[GGA-PBEsol] Mo-Pd compound MoPd2 (Cmcm, No. 63), (100) face, film thickness 12.3 Å: N(E) within ~0.2 eV of E_F = 1.095 states/eV per atom
[DFT-LDA] Pd-In compound PdIn (P213, No. 198), (001) face, film thickness 5.2 Å (remark: doubtful): N(E) within ~0.2 eV of E_F = 0.567 states/eV per atom
[vdW-DF] L10 RhV, (110) face, film thickness 21.0 Å: N(E) within ~0.2 eV of E_F = 1.135 states/eV per atom
[r²SCAN+rVV10] dizirconium carbide (R-3m, No. 166), (11-20) face, film thickness 5.0 Å: N(E) within ~0.2 eV of E_F = 0.897 states/eV per atom
[HSE] platinum nickel germanide Pt5NiGe3 (Amm2, No. 38), (010) face, film thickness 17.3 Å: N(E) within ~0.2 eV of E_F = 0.172 states/eV per atom
[r²SCAN] ordered LaGa0.8Al0.2 (P4/mmm, No. 123), (101) face, film thickness 10.9 Å: N(E) within ~0.2 eV of E_F = 0.748 states/eV per atom
[r²SCAN+rVV10] CaNiRuGe2 (I-4m2), (100) surface, 4.0 Å film: N(E) within ~0.2 eV of E_F = 0.647 states/eV per atom
[r²SCAN] lanthanum silver silicide La2AgSi3 (P-6m2, No. 187): N(E) within ~0.2 eV of E_F = 0.519 states/eV per atom
[r²SCAN] ScCuGe (P-62m), (10-10) surface, 5.6 Å film: N(E) within ~0.2 eV of E_F = 0.394 states/eV per atom
[rMS-RPBEl] Ru-Ir compound Ru4Ir5 (I4/mmm, No. 139): N(E) within ~0.2 eV of E_F = 0.876 states/eV per atom
[GGA-PBEsol] Hf2FeCu (P4/mmm): N(E) within ~0.2 eV of E_F = 0.836 states/eV per atom, average Fermi velocity = 3.102 10⁵ m/s, spin polarisation in the vicinity of the Fermi level = 15.23 %, modulus of rigidity (Hill average) = 43.84 GPa, isotropic Young's modulus in the Voigt–Reuss–Hill (VRH) scheme = 120.2 GPa, C11 = 203.3 GPa
[r²SCAN] Ba-Mg-Y compound Ba4Mg5Y (P4/mmm, No. 123), (110) face, film thickness 11.6 Å: N(E) within ~0.2 eV of E_F = 1.094 states/eV per atom
[DFT-LDA] Ca-Cu-Al compound CaCu2Al2 (I4/mmm, No. 139), (100) face, film thickness 4.1 Å (remark: doubtful): N(E) within ~0.2 eV of E_F = 0.590 states/eV per atom
[r²SCAN] Mg-Pd-Ga compound Mg2PdGa3 (P63/mmc, No. 194), (10-10) face, film thickness 4.5 Å (remark: doubtful): N(E) within ~0.2 eV of E_F = 0.452 states/eV per atom
[GGA-PBEsol] Ir-Pt compound IrPt3 (Pm-3m, No. 221): N(E) within ~0.2 eV of E_F = 1.484 states/eV per atom, average Fermi velocity = 3.795 10⁵ m/s
[HSE] Yb-Ga-Al compound YbGa2Al2 (I4/mmm, No. 139): N(E) within ~0.2 eV of E_F = 0.255 states/eV per atom
[GGA-PBEsol] La-Au-Al compound La2Au6Al (P-3m1, No. 164), (11-20) face, film thickness 9.4 Å: N(E) within ~0.2 eV of E_F = 0.432 states/eV per atom
[HSE12] Ca-Au-Zn compound CaAu3Zn3 (P63/m, No. 176), (0001) face, film thickness 10.5 Å (remark: doubtful): N(E) within ~0.2 eV of E_F = 0.237 states/eV per atom
[SOGGA] Mg-Cu compound MgCu5, (110) surface slab, ~10 Å thick ({311} of the parent cubic lattice), outermost Cu replaced by Ag: N(E) within ~0.2 eV of E_F = 0.326 states/eV per atom
[HSE] Au-Zn-Al compound Au5Zn4Al (P4/mmm, No. 123), (110) face, film thickness 6.7 Å (remark: doubtful): N(E) within ~0.2 eV of E_F = 0.261 states/eV per atom
[EV93] Mg-Sc-Zr compound MgScZr (I4mm, No. 107): N(E) within ~0.2 eV of E_F = 0.850 states/eV per atom, average Fermi velocity = 2.501 10⁵ m/s
[HSE] BaSrRhGe (R3m), (11-20) surface, 4.3 Å film (remark: doubtful): N(E) within ~0.2 eV of E_F = 0.724 states/eV per atom
[GGA-PBEsol] ordered InAs0.4Sb0.6 (C2/m, No. 12), (110) face, film thickness 7.8 Å (remark: doubtful: the cells may differ in a second way, such as a distortion that only some of them made, so their differences needn't come from the stated change): N(E) within ~0.2 eV of E_F = 0.204 states/eV per atom
[TM] Mo-Pt-Pd compound Mo2PtPd6 (C2/m, No. 12): N(E) within ~0.2 eV of E_F = 0.950 states/eV per atom